Calculated properties

Formula	Symmetry	Functional	Result
Au3CuBa3	Imm2	DFT (r2SCAN)	elastic constant (C11) 56.3 GPa; elastic constant (C12) 29.0 GPa; elastic constant (C13) 22.2 GPa; elastic constant (C22) 60.1 GPa; elastic constant (C23) 25.3 GPa; elastic constant (C33) 44.8 GPa
MgAl3Ge3	R-3	DFT (r2SCAN)	elastic constant (C11) 119 GPa; elastic constant (C12) 46.2 GPa; elastic constant (C13) 25.2 GPa; elastic constant (C33) 73.1 GPa; elastic constant (C44) 18.8 GPa; elastic constant (C14) 0.5 GPa
Pd2SrS4	P2_1/m	DFT (r2SCAN)	elastic constant (C46) -10.4 GPa
SnInAg2	Amm2	DFT (r2SCAN)	elastic constant (C44) 12.5 GPa; elastic constant (C55) 15.5 GPa; elastic constant (C66) 27.9 GPa
CuWTi2	P4/mmm	DFT (r2SCAN)	elastic constant (C11) 235 GPa; elastic constant (C12) 156 GPa; elastic constant (C13) 113 GPa; elastic constant (C33) 217 GPa; elastic constant (C44) 59.5 GPa; elastic constant (C66) 56.9 GPa
InCa11Sb9	Iba2	r²SCAN+rVV10	elastic constant (C11) 82.2 GPa; elastic constant (C12) 25.6 GPa; elastic constant (C13) 21.0 GPa; elastic constant (C22) 62.2 GPa; elastic constant (C23) 26.8 GPa; elastic constant (C33) 80.8 GPa
LaRh2As2	C2/m	DFT (r2SCAN)	elastic constant (C44) 15.0 GPa; elastic constant (C55) 64.9 GPa; elastic constant (C66) 58.1 GPa; elastic constant (C15) 28.6 GPa; elastic constant (C25) 1.1 GPa; elastic constant (C35) 7.0 GPa
Sr3LaSb3	Cc	r²SCAN+rVV10	elastic constant (C46) 0.0 GPa